First-principles data

Task: estimate the HSE06 hybrid DFT result for the S_O–Hᵢ center in monoclinic HfO₂ in P2₁/c (remark: S_O–H_i(+7) is lower with its parts further apart; S_O–H_i(+7) may not be converged; the host may rearrange around S_O(+6); S_O(+6) may not be converged; a level of S_O–H_i may be missing).
Answer: association energy (isolated defects minus complex) for S_O•••••• + Hᵢ• → (S_O-Hᵢ)••••••• -0.94 eV